Computed values

Compound	Theory	Remark	Result
Au (111)–1L Bi2Te3 interface	r²SCAN+rVV10	-	ideal work of separation (unrelaxed) 0.772 J/m^2; out-of-plane spacing between the 2D layer and the electrode 2.63 angstrom; contact work function 5.25 eV; vacuum level shift on adding the 2D layer -0.778 eV
ThTe (111) contact on Li2O (111)	r²SCAN+rVV10 with HSE06 band edges	this method failed a lab check: a barrier's change between two metals on one substrate	n-type Schottky barrier 1.86 eV; p-type Schottky barrier 4.80 eV